{"formula": "clean (0001) face of Al2O3 in the alpha phase", "case": "surface Al atom (bonded to 3 O, and to S of the adsorbate; 0.3 Å above the adsorbate-free surface's top heavy atom) beside intact adsorbed H2S, adsorption density 0.73 nm⁻²", "xc": "r2SCAN ΔSCF on r2SCAN+rVV10 geometries", "remark": "its lab check passed, but had no case like this; its calibration, in a metal, may not carry over; at best metastable, as a reacted form is lower", "Al 2p3/2 XPS binding energy referred to the vacuum level of the surface before adsorption and calibrated to a single measured peak [eV]": 78.59}
{"formula": "bare NiAl(110)", "case": "surface Al atom (bonded to 6 Ni and 3 Al, and to 2 O of the adsorbate; 0.1 Å above the adsorbate-free surface's top heavy atom) beside reacted H2O2 (split into 2 × OH (on Al and Ni)), coverage 1.08 per nm²", "xc": "r2SCAN ΔSCF on r2SCAN+rVV10 geometries", "remark": "its lab check passed, but had no case like this; its calibration, in a metal, may not carry over; other products may be lower", "binding energy Eb of the aluminum 2p3/2 level with respect to the Fermi energy after calibration to one experimental line [eV]": 73.64}
{"formula": "bare AlN(10-10)", "case": "surface Al atom (bonded to 3 N, and to C of the adsorbate; 0.1 Å below the adsorbate-free surface's top heavy atom) beside reacted SiMe4 (split into C3H9Si (on Al and N) and CH3 (on Al)), coverage 1.08 per nm²", "xc": "PBEsol ΔSCF on r2SCAN+rVV10 geometries", "remark": "its lab check passed, but had no case like this; its calibration, in a metal, may not carry over; other products may be lower", "Al 2p3/2 XPS binding energy referred to the vacuum level of the surface before adsorption and calibrated to a single measured peak [eV]": 78.13}
{"formula": "RuAl(110) (clean surface)", "case": "surface Al atom (bonded to 6 Ru and 3 Al, and to Co of the adsorbate; level with the adsorbate-free surface's top heavy atom) beside intact adsorbed CoCp(CO)2, adsorption density 1.00 nm⁻²", "xc": "r2SCAN ΔSCF on r2SCAN+rVV10 geometries", "remark": "its lab check passed, but had no case like this; its calibration, in a metal, may not carry over", "binding energy Eb of the aluminum 2p3/2 level with respect to the Fermi energy after calibration to one experimental line [eV]": 71.79}